Computed values

Hf2Ti4In3 (C2/m)
functional: r²SCAN+D3(BJ)
density of states within about 0.2 eV of the Fermi level: 0.744 states/eV per atom

KPbF2Br (Cmcm), (110) surface, 10.8 Å film
functional: revTPSS
electron affinity: 1.30 eV

Zr₆AlGaSe₂ (#38)
functional: r²SCAN
transverse speed of sound in a polycrystal: 2.904 km/s
elastic Debye temperature: 348.0 K

M-type lutetium tantalate
functional: HSE06
theoretical widest gap near the Fermi level: 5.748 eV
theoretical gap between filled and empty levels: 5.748 eV